ωB97M-V/SMD//B3LYP-D4 run on Si–N bond cleavage by aqueous H₂PO₄⁻ in the silicon nitride cluster model Si(NHSiH₃)₂(NH₂)-NHSiH₃, with 3 extra explicit water molecules and 1 M etchant, via an associative route (remark: this method missed its lab check; the change with temperature is unreliable; ωB97M-V's Si-N barriers are far below those from measured etch rates) finished: Gibbs energy barrier at 80 °C (largest rise from the reactants or any minimum reached first) = 48.9 kJ/mol, log10 of the Eyring rate per bond in s⁻¹ (80 °C, 1 mol/L of etchant) = 5.6, Gibbs energy barrier at 160 °C (largest rise from the reactants or any minimum reached first) = 66.5 kJ/mol, log10 of the Eyring rate per bond in s⁻¹ (160 °C, 1 mol/L of etchant) = 4.9
ωB97M-V/SMD//B3LYP-D4 run on aqueous cleavage of the Si-Si bond of SiH2(NH2)-SiH3 (a cluster model of silicon-rich nitride) by F⁻, with 3 extra explicit water molecules and 1 M etchant, via an associative route (remark: this method missed its lab check; the change with temperature is unreliable) finished: Gibbs energy barrier at 80 °C (largest rise from the reactants or any minimum reached first) = 78.1 kJ/mol, log10 of the Eyring rate per bond in s⁻¹ (80 °C, 1 mol/L of etchant) = 1.3
ωB97M-V/SMD//B3LYP-D4 run on the aqueous cleavage of the Si-B bond of SiH2(OH)-BH3⁻ (a cluster model of boron-doped silicon) by OH⁻ with N(CH3)4⁺, 3 further explicit waters, etchant at 1 mol/L, its parts already together, direct path with no adduct (remark: this method missed its lab check; the change with temperature is unreliable) finished: Gibbs energy barrier at 80 °C (largest rise from the reactants or any minimum reached first) = 151.7 kJ/mol, log10 of the Eyring rate per bond in s⁻¹ (80 °C, 1 mol/L of preassociated etchant) = -9.6
ωB97M-V/SMD//B3LYP-D4 run on Si–N bond cleavage by aqueous OH⁻ in the silicon nitride cluster model SiF₃-N(SiH₃)₂, with 6 extra explicit water molecules and 1 M etchant, via an associative route (remark: this method missed its lab check; the change with temperature is unreliable; ωB97M-V's Si-N barriers are far below those from measured etch rates) finished: Gibbs energy barrier at 80 °C (largest rise from the reactants or any minimum reached first) = 83.0 kJ/mol, log10 of the Eyring rate per bond in s⁻¹ (80 °C, 1 mol/L of etchant) = 0.6
ωB97M-V/SMD//B3LYP-D4 run on Mo–O bond-breaking reaction in the etching of MoO₃ by aqueous HF₂⁻ with NH₄⁺, modeled by the MoO₂(OH)-OMoO₂OH cluster, explicit solvation by 3 extra waters, 1 molar etchant in preassociated form, bond from metal to entering group formed first (remark: this method missed its lab check; the change with temperature is unreliable; a lower path may exist; the metal has fewer neighbors than in many solids, so may react far more easily than its film; the metal may hold too few waters; ωB97M-V's barriers on metals are below measured ones; forms with a further bridge, which can be much lower, were left out) finished: Gibbs energy barrier at 80 °C (largest rise from the reactants or any minimum reached first) = 42.4 kJ/mol, log10 of the Eyring rate per bond in s⁻¹ (80 °C, 1 mol/L of preassociated etchant) = 6.6
ωB97M-V/SMD//B3LYP-D4 run on the aqueous cleavage of the Si-N bond of SiF3-NHBH2 (a cluster model of SiBN) by HF with H3O⁺, 3 further explicit waters, etchant at 1 mol/L, its parts already together, associative path (remark: this method missed its lab check; the change with temperature is unreliable; ωB97M-V's Si-N barriers are far below those from measured etch rates) finished: Gibbs energy barrier at 80 °C (largest rise from the reactants or any minimum reached first) = 67.3 kJ/mol, log10 of the Eyring rate per bond in s⁻¹ (80 °C, 1 mol/L of preassociated etchant) = 2.9
ωB97M-V/SMD//B3LYP-D4 run on F⁻-assisted Si–Ge bond oxidation by H₂O₂ in water for the Si(GeH₃)₃-GeH₃ cluster model of SiGe, 3 extra waters included explicitly, relative to the preassociated etchant at 1 M, multistep oxidation path (remark: this method missed its lab check; the change with temperature is unreliable; ωB97M-V's barriers for Ge and SiGe are far above those from measured etch rates) finished: Gibbs energy barrier at 80 °C (largest rise from the reactants or any minimum reached first) = 127.5 kJ/mol, log10 of the Eyring rate per bond in s⁻¹ (80 °C, 1 mol/L of preassociated etchant) = -6.0
ωB97M-V/SMD//B3LYP-D4 run on H₃O⁺-assisted cleavage of the Si–Ge bond by HF in water for the SiH(GeH₃)₂-GeH₃ cluster model of SiGe, extra explicit H2O: 3, etchant: 1 mol/L, preassociated, pathway: direct, no adduct (remark: this method missed its lab check; the change with temperature is unreliable; a lower path may exist; ωB97M-V's barriers for Ge and SiGe are far above those from measured etch rates) finished: Gibbs energy barrier at 80 °C (largest rise from the reactants or any minimum reached first) = 143.5 kJ/mol, log10 of the Eyring rate per bond in s⁻¹ (80 °C, 1 mol/L of preassociated etchant) = -8.4
ωB97M-V/SMD//B3LYP-D4 run on Si–C bond cleavage in the low-k organosilicate cluster model Si(OH)F₂–CH₃ by F⁻ with NH₄⁺ in aqueous solution, associative route in 1 M pre-associated etchant with 3 extra explicit solvent waters (remark: this method missed its lab check; the change with temperature is unreliable) finished: Gibbs energy barrier at 80 °C (largest rise from the reactants or any minimum reached first) = 160.9 kJ/mol, log10 of the Eyring rate per bond in s⁻¹ (80 °C, 1 mol/L of preassociated etchant) = -10.9
ωB97M-V/SMD//B3LYP-D4 run on HF₂⁻ attack on a WO₂(OH)-OWO₂OH cluster representing WO₃ with W–O bond rupture in aqueous medium, with 2 extra explicit water molecules and 1 M etchant, route where the new group first attaches to the metal (remark: this method missed its lab check; the change with temperature is unreliable; rough, as its top isn't a saddle; the metal has fewer neighbors than in many solids, so may react far more easily than its film; the metal may hold too few waters; ωB97M-V's barriers on metals are below measured ones; forms with a further bridge, which can be much lower, were left out) finished: Gibbs energy barrier at 80 °C (largest rise from the reactants or any minimum reached first) = 38.2 kJ/mol, log10 of the Eyring rate per bond in s⁻¹ (80 °C, 1 mol/L of etchant) = 7.2
ωB97M-V/SMD//B3LYP-D4 run on Si–O bond hydrolysis of Si(OH)₃-OH in water, no added explicit water, 1 mol L⁻¹ etchant, associative reaction path (remark: this method missed its lab check; the change with temperature is unreliable) finished: Gibbs energy barrier at 80 °C (largest rise from the reactants or any minimum reached first) = 145.7 kJ/mol, log10 of the Eyring rate per bond in s⁻¹ (80 °C, in pure water) = -8.7, Gibbs energy barrier at 160 °C (largest rise from the reactants or any minimum reached first) = 154.5 kJ/mol, log10 of the Eyring rate per bond in s⁻¹ (160 °C, in pure water) = -5.7
ωB97M-V/SMD//B3LYP-D4 run on Si–N bond cleavage by aqueous HF₂⁻ in the silicon nitride cluster model Si(NH₂)₂(OH)-NHSiH₃, with 2 extra explicit water molecules and 1 M etchant, via an associative route (remark: this method missed its lab check; the change with temperature is unreliable; probably overstates the barrier, as another protonated group would leave first; ωB97M-V's Si-N barriers are far below those from measured etch rates) finished: Gibbs energy barrier at 80 °C (largest rise from the reactants or any minimum reached first) = 70.9 kJ/mol, log10 of the Eyring rate per bond in s⁻¹ (80 °C, 1 mol/L of etchant) = 2.4